Compound & Space group & Theory & Volume [Å³/atom] \\
\hline
La$_{3}$Pt$_{4}$In$_{7}$ & C2/m, no. 12 & r²SCAN & 23 \\
SrGa2S4 & Fddd & r²SCAN & 24 \\
Nb$_{7}$Pt & P4/mmm, no. 123 & r²SCAN & 18 \\
Ba24AlV7O40 & I-4m2 & r2SCAN+U & 17 \\
Zr$_{3}$BS$_{3}$ & P2$_{1}$/m, no. 11 & r²SCAN & 19 \\
Y2Ag3 & I4/mmm & r²SCAN & 22 \\
NiZnGa & Pnma, no. 62 & r²SCAN & 13 \\
Sr$_{15}$Ni$_{16}$ZrO$_{48}$ & P1, no. 1 & r2SCAN+U & 12 \\